First-principles data

Crystal & Space group & System & Functional & Remark & Result \\
\hline
tetragonal MnAgAl2 & P4/mmm & (110) surface plane, thickness t = 3.9 Å & LDA & doubtful & density of states within about 0.2 eV of the Fermi level 0.617 states/eV per atom \\
In2GaAl2As5 & I-4m2 & neutral As vacancy (next to 2 Ga and 2 In), 50-atom cell & r2SCAN+D4 & - & computed widest gap near the Fermi level 0.753 eV; computed gap between filled and empty levels 0.000 eV \\
orthorhombic La2Pd4GaAs3 & C222 & Ag substituting for Pd (site 3 of 3), 1-in-12 replacement & r2SCAN+D3(BJ)-ATM & - & density of states within about 0.4 eV of the Fermi level 0.432 states/eV per atom \\
monoclinic NbMoS3Se & Pm & - & r²SCAN & - & computed band gap 0.00 eV \\